Simulation summary

* ordered In0.6Al0.4P0.6As0.4 (R3m), -3.6% biaxial strain in the (0001) plane: DFT-r2SCAN directional harmonic mean hole mass ⟨1/m_h*⟩⁻¹ 0.237 m0, elastic strain energy 32.40 meV atom⁻¹, average in-plane stress (tensile positive) -6.133 GPa
* digallium tetrabromide (GaBr2) (C2/m), at 3 GPa: evGW0@PBEsol calculated minimum direct energy gap 4.268 eV, median photon energy of the optical transitions 8.701 eV
* ZnAuAgPd2 (Cmcm): r2SCAN+SOC mean atomic volume 15.4 Å3/atom
* ZnHg2Cd3Te6 (P3m1), +1.6% biaxial strain in the (0001) plane: DFT-HSE06 mean atomic volume 35.0 Å3/atom
* yttrium dodecaboride (YB12) (Fm-3m): PBEsol+SOC ΔH_f -0.26 eV per atom
* Sn2TiO6 (P-31m): rigid-ion Morse (force field) G_Hill 111.5 GPa, Young's modulus E in the Hill approximation 283.4 GPa, c11 381.8 GPa, c12 132.6 GPa, c13 135.6 GPa, c33 293.3 GPa
* sodium metatantalate (NaTaO3) (Cmmm): EV93 directional harmonic mean hole mass ⟨1/m_h*⟩⁻¹ 2.212 m0
* monoclinic benzene (C6H6), at 4 GPa: HSE06+D3 calculated E_g 4.89 eV